Computed values

Q: What does PBEsol give for tetragonal O6 Sn1 Sr2 Zr1 in I4/m?
A: The volume is 13.5 Å³/atom.